Calculated properties

Formula; Space group; System; Functional; Remark; Result
diamond-cubic Ge; Fd-3m, No. 227; complex of F at an interstitial site and O at an interstitial site, at the measured lattice, charge -1, Cs symmetry, local vibrational mode: the highest of 2, an asymmetric Ge-O-Ge stretch; HSE06; the cell may be too small; harmonic frequency calculated in the 64-atom host supercell with one k-point 841 cm^-1
amorphous InGaZnO4 surface with 6.9 OH groups per nm²; -; "band of the W-F stretch of F bonded to W (the lower in wavenumber of 2 such; one mode per cell) at the reacting site after the step O-H* + O-WF5* → (O)2WF4* + HF (earlier: WF6 binds at O-H and loses F as HF), 1.2 nm² cell"; r2SCAN+rVV10; "such values missed their lab check in r2SCAN+rVV10; one small patch, and a learned potential made the glass; the product may have lower forms"; "harm. freq. 610 cm^-1; ω_harm (D in place of H) 607 cm^-1"
AlN(10-10), with one OH on each top Al and one H on each top N; -; band of the N-H stretch of weakly hydrogen-bonded NH bonded to three Al (2 modes per cell) at the reacting site before the step O-H* + MoO2Cl2 → O-MoO2Cl* + HCl, 0.9 nm² cell; PBEsol; -; intensity-weighted band centre (harmonic) 3207 cm^-1
α-cristobalite SiO2(101) with 4.9 single silanols per nm²; -; band of the O-H stretch of hydrogen-bonded OH bonded to Si (one mode per cell) at the reacting site before the step O-MoCl4* + N2H4 → O-MoCl3(NHNH2)* + HCl (earlier: MoCl5 binds at O-H and loses Cl as HCl), 1.6 nm² cell; r2SCAN+rVV10; such values missed their lab check in r2SCAN+rVV10; "harm. freq. 3635 cm^-1; ω_harm (D in place of H) 2649 cm^-1"
clean (0001) surface of ruthenium; -; band of the symmetric N-C stretch of CH3 bonded to N (one mode per cell) at the reacting site after the step SiMe3* → SiMe2* + Me* (earlier: SiMe3(NMe2) dissociates at its bond to NMe2), 1.0 nm² cell; PBEsol; "such values missed their lab check in r2SCAN+rVV10; the product may have lower forms"; harm. freq. 928 cm^-1
beta-Ga2O3; C2/m; Be on Ga's site next to Cl on O's site, charge +2, at a 4-fold site of Ga and a 3-fold site of O, C1 symmetry, local vibrational mode: the 2nd highest of 2; r2SCAN; "its lab check passed, but had no case like this; the ground state's spin is unsure; may lie within the host's longitudinal optical band"; harm. freq. 841 cm^-1
otherwise hydrogen-covered silicon (110) face; -; band of the antisymmetric Ge-H stretch of GeH3 bonded to Ge (2 modes per cell) at the reacting site after the step Ge2H6(g) → GeH3* + GeH3* (at two bonded surface atoms (bare Ge and bare Ge)), 1.3 nm² cell; PBEsol; the product may have lower forms; intensity-weighted band centre (harmonic) 2072 cm^-1
hexagonal La2O3; -; complex of La-site Al and La-site Si, charge -1, C1 symmetry, local vibrational mode: the 2nd highest of 7, mainly a stretch of O-Si; PBEsol at r2SCAN's lattice; "its lab check passed, but had no case like this; the structure may be metastable in r2SCAN"; harm. freq. 664 cm^-1
3C-SiC; F-43m; Al on Si's site next to C on Si's site, 3C polytype, charge -1, Cs symmetry, local vibrational mode: the highest of 4, mostly of atoms other than the defect's C, in a phonon gap; r2SCAN; its lab check passed, but had no case like this; harm. freq. 714 cm^-1
β-Si3N4(0001) with NH2 and NH coverages of 6.0 and 6.0 nm⁻²; -; "band of the Si-N stretch of NH2 bonded to Hf and Si (the lower in wavenumber of 2 such; one mode per cell) at the reacting site after the step N-H* + N-Hf(NH2)3* → (N)2Hf(NH2)2* + NH3 (earlier: HfCl4 binds at N-H and loses Cl as HCl, then NH3 replaces the grafted group's Cl with NH2, releasing HCl (three times)), 1.5 nm² cell"; rev-vdW-DF2; "such values missed their lab check in r2SCAN+rVV10; the product may have lower forms"; harm. freq. 742 cm^-1
(110) face of GaAs whose topmost Ga atoms each carry one OH and whose topmost As atoms each carry one H; -; "gain peak (mostly the O-H stretch of OH bonded to Ga; the higher in wavenumber of 2 such) in the infrared difference spectrum (after less before, reacting groups only, field normal to the surface, 20 cm-1 line width) of the step O-H* + MoO2Cl2 → O-MoO2Cl* + HCl, 1.4 nm² cell"; r2SCAN+rVV10; the product may have lower forms; harm. freq. 3797 cm^-1
clean (111) surface of iridium; -; band of the umbrella of CH3 bonded to O (one mode per cell) at the reacting site before the step OMe* + H* → MeOH (earlier: MeOH dissociates at a bond to H), 1.0 nm² cell; PBEsol; such values missed their lab check in r2SCAN+rVV10; harm. freq. 1336 cm^-1